* a-SiO2 with 1.4 free OH/nm², ligand transfer O* + SOF2 → O-SOF* + F*, which hands F to a top Si atom (originally bonded to 4 O), lateral cell area of 1.45 nm²: transition-state theory on RPBE//r²SCAN+rVV10 (remark: not checked against measurements; one patch of a glass that a learned potential made; the site is in a strained three-membered ring; the surface is metastable, as it has a lower form) log10 r (r in s⁻¹ per free site) from the gas phase at 1 Torr, 150 °C -18.6, log10 r (r in s⁻¹ per free site) from the gas phase at 1 Torr, 250 °C -15.0, log10 r (r in s⁻¹ per free site) from the gas phase at 1 Torr, 350 °C -12.4